Calculated properties

At the HISS level, a free-standing 2D crystal of Pt2Sn3S10 (space group C2/m, no. 12) (1-layer-thick film) shows a calculated band gap Eg of 2.9 eV.
According to optB86b-vdW, CuCo2Ti3 (space group P4/mmm, no. 123) has a calculated band gap Eg of 0.0 eV.
According to HSE06+D3(BJ), Te5S (space group P1) has a calculated band gap Eg of 0.6 eV.
At the HISS level, a (100) film of FeCo4Ge (about 15 Å thick (on the ordered crystal's own axes), with Ni for the outermost Co) shows a calculated band gap Eg of 0.0 eV.
According to vdW-DF-C09, Fe3LaCaSrO9 (space group P3m1, no. 156) has a calculated band gap Eg of 0.0 eV.
At the OFR2 level, CrScO4 (space group I41/amd, no. 141) shows a calculated band gap Eg of 0.0 eV.
According to HSEsol, ScTiP (space group P4/nmm) has a calculated band gap Eg of 0.0 eV.
At the HSE06 level, VHfO4 (space group Pmmm, no. 47) (remark: doubtful) shows a calculated band gap Eg of 2.0 eV.
At the r²SCANh level, Ce4S5O3 (space group P-43m) shows a calculated band gap Eg of 1.5 eV.
According to r²SCAN+rVV10, PtSnTiS6 (space group Cm, no. 8) has a calculated band gap Eg of 1.1 eV.
At the SCAN+rVV10 level, the (110) face of SnZn2O4 (space group Cmmm, no. 65) (film thickness 4.8 Å) shows a calculated band gap Eg of 2.1 eV.
According to HSE06, Ga2Fe2S5 (space group P63/mmc, no. 194) (remark: not the ground state; doubtful) has a calculated band gap Eg of 1.6 eV.
At the HSEsol level, the (11-20) face of CuCoRu2 (space group P-6m2, no. 187) (film thickness 5.2 Å) shows a calculated band gap Eg of 0.0 eV.
At the HSE06 level, the (100) face of SnCd4Se5 (space group I4/mmm, no. 139) (film thickness 8.1 Å) shows a calculated band gap Eg of 1.7 eV.
According to HSE06, a (001) film of HfZrCuSi4 (about 7 Å thick (on the ordered crystal's own axes), with Ag for the outermost Cu) has a calculated band gap Eg of 0.0 eV.
According to HSE06, Mn6WMo2Si3 (space group C2/m, no. 12) has a calculated band gap Eg of 0.0 eV.
At the LDA level, the (010) surface of Mg3HfTi2N6 (space group C2/m) (13.8 Å film) shows a calculated band gap Eg of 0.6 eV.
In the lab, AlAs (phase not stated) shows a band gap of 2.22 eV (77 K, indirect, excitonic gap, photoluminescence). At the LDA level, wurtzite AlAs shows a calculated band gap Eg of 1.6 eV.
At the HSE06 level, the (111) face of CaF2-type UN2 (film thickness 12.1 Å) shows a calculated band gap Eg of 1.6 eV.
In the lab, AlAgS2 (I-42d) shows a band gap of 3.13 eV (chalcopyrite). At the PBEsol level, chalcopyrite AlAgS2 shows a calculated band gap Eg of 1.8 eV.
According to N12-SX, the (100) face of AlGaBa (space group P4/nmm, no. 129) (film thickness 4.4 Å) has a calculated band gap Eg of 0.4 eV.
At the PBEsol level, the (11-20) face of Ga3InPAs3 (space group R3m, no. 160) (film thickness 10.1 Å) shows a calculated band gap Eg of 0.7 eV.
According to HSE06, the (100) face of ZnCuPt2 (space group I4/mmm, no. 139) (film thickness 7.9 Å) has a calculated band gap Eg of 0.0 eV.
At the LDA level, the (100) face of SnNiSc (space group Pnma, no. 62) (film thickness 13.2 Å) shows a calculated band gap Eg of 0.0 eV.
At the HSEsol level, ZrCu2SSeTe (space group C2/m, no. 12) shows a calculated band gap Eg of 0.9 eV.
At the HSE06+D3(BJ) level, As2SO (space group P-1, no. 2) (remark: doubtful) shows a calculated band gap Eg of 0.5 eV.
At the HSE06 level, the (001) face of In6TiSc5 (space group Immm, no. 71) (film thickness 13.3 Å) shows a calculated band gap Eg of 0.0 eV.
At the r²SCAN+rVV10 level, the (100) face of MoKPO5Cl (space group P4/nmm, no. 129) (film thickness 6.4 Å) shows a calculated band gap Eg of 1.7 eV.
According to SCAN+rVV10, CuIrTi6 (space group Pm-3, no. 200) has a calculated band gap Eg of 0.0 eV.
When bulk AlTa2C (211 MAX phase, P63/mmc) is measured, the band gap is 0 eV (a metal, no gap). At the PBEsol level, the (11-20) face of AlTa2C (space group R3m, no. 160) (film thickness 7.7 Å) shows a calculated band gap Eg of 0.0 eV.
According to HSE06, the (100) face of AuFrSe (space group Cmcm, no. 63) (film thickness 3.6 Å) has a calculated band gap Eg of 2.1 eV.
At the HSE06 level, the (001) face of MoNb2 (space group I4/mmm, no. 139) (film thickness 14.6 Å) shows a calculated band gap Eg of 0.0 eV.